{"compound": "Ba4Ge2Se4Te3S", "space_group": "Pm", "method": "DFT-r2SCAN", "effective mass of electrons [m₀]": 0.49}
{"compound": "Si6Ge5Sn", "space_group": "P3m1", "system": "neutral Si vacancy (site 2 of 6), supercell of 36 atoms", "method": "mBJ", "calculated occupied-unoccupied gap [eV]": 0.000}
{"compound": "Fe3Ge", "space_group": "Pm-3m", "system": "(111) surface, 6.3 Å film", "method": "DFT (LDA)", "remark": "doubtful", "DOS within ~0.2 eV of E_F [states/eV per atom]": 0.789, "electron spin polarization in an energy window around E_F [%]": -54.33}
{"compound": "ZnMgO2(110) surface", "space_group": "P4/mmm", "system": "8.6-Å-thick slab", "method": "PBE+D3", "ionization energy [eV]": 4.59}
{"compound": "perovskite potassium magnesium fluoride", "space_group": "Pm-3m", "system": "Hg-for-K substitution, 1 out of 7", "method": "DFT (LDA)", "calculated maximum bandgap in the neighbourhood of the Fermi energy [eV]": 4.606, "calculated occupied-unoccupied gap [eV]": 0.145}
{"compound": "Ga3InAs2Sb2", "space_group": "Pm", "system": "neutral As vacancy (next to 3 Ga and 1 In), supercell of 32 atoms", "method": "DFT-PBE", "DOS within ~0.4 eV of E_F [states/eV per atom]": 0.192}
{"compound": "BiSb3Se2Te4", "space_group": "Pm", "method": "DFT-PBE", "average bond length from Sb to its 6 closest atoms [angstrom]": 3.069}
{"compound": "Cu2Al3", "space_group": "P-3m1", "system": "(0001) surface, 10.0 Å film", "method": "EAM (force field)", "surface energy γ [J m⁻²]": 0.99}
{"compound": "orthorhombic NiGe", "space_group": "Pnma", "system": "(100) surface, 8.1 Å film", "method": "DFT-PBE", "work function [eV]": 4.59}
{"compound": "Ge3Si7", "space_group": "C2", "method": "DFT-PBE", "unit-cell parameter a [angstrom]": 12.39, "b lattice parameter [angstrom]": 5.544, "lattice parameter c [angstrom]": 8.764}
{"compound": "NiCo3Si8", "space_group": "P-1", "system": "Ga-for-Si substitution (next to 2 Co and 2 Ni), 1 out of 24", "method": "DFT-PBEsol", "substitutional energy [eV]": 0.62}
{"compound": "ZrWN2O2", "space_group": "C2/m", "method": "BLYP", "effective mass of electrons [m₀]": 0.63}